DFT results

- trigonal In₃Te₂S (P-3m1, trigonal), (0001) plane strained biaxially by -0.75%: r²SCAN lattice parameter along the a axis 4.252 angstrom, c-axis length 10.52 angstrom, density ρ 6.366 g/cm3, mean distance to the closest neighbouring atom 2.957 angstrom, smallest first-neighbour distance of sulfur 2.879 angstrom, longest center-to-vertex distance in the S coordination polyhedron 2.879 angstrom
- SnGe2N4 (Imma), -2% biaxial strain in the (001) plane: GGA-PBE (remark: doubtful) hole eff. mass (directional harmonic avg.) 1.143 m₀